First-principles data

| formula | symmetry | case | functional | remark | result |
|---|---|---|---|---|---|
| hexagonal La2O3 | P-3m1 | - | DFT (PBEsol) | doubtful | electron effective mass 1.28 m₀ |
| Mg2GeSiN4 | Pc | +1.5% shear strain between [100] and [010] | DFT-LDA | - | electron effective mass 0.31 m₀ |
| K₃RbNa₄Se₄ | P4̄3m, #215 | - | DFT (PBEsol) | - | E_f -1.00 eV/atom |
| Ag₅CuGaSn | Pmm2, #25 | +0.75% axial strain in the [100] direction | DFT (PBE) | - | cell volume per atom 17.8 Å³/atom |
| BaEu₂Rh₄Ge₁₆ | I4/mmm, #139 | - | PBE+U | - | unit-cell parameter a 6.592 Å; unit-cell edge length c 22.05 Å |
| SrCaCu₂O₄ | P4/mmm, #123 | (110)-plane biaxial strain: -3%, cell clamped out of plane | PET-OMat-S (machine-learned potential) | - | energy difference ΔE with respect to the unstrained lattice 20.97 meV per atom; mean in-plane normal stress in the tension-positive convention -9.352 GPa |
| ZrSiC₂ | P6₃mc, #186 | - | DFT (PBEsol) | - | hole conductivity effective mass (directional harmonic mean) 0.742 m₀ |
| Hf₂Ti₂AlN₃ | P6₃/mmc, #194 | (0001)-plane biaxial strain: +2%, cell clamped out of plane | PET-MAD-S 1.6 (machine-learned potential) | - | energy difference ΔE with respect to the unstrained lattice 12.33 meV per atom; mean in-plane normal stress in the tension-positive convention 7.541 GPa |